DFT results

formula, space group, method, lowest optical phonon at the zone centre (negative if imaginary) [cm⁻¹]
CrTi4, #87, r²SCAN, 60.35